Within PET-OMat-S (machine-learned potential), Ir2RhAl3 in P4/mmm, No. 123 is found to have an E_form of -1.0 eV per atom.